- Cd₂CoSn (P6₃/mmc, #194): r²SCAN V/N 18.7 Å^3/atom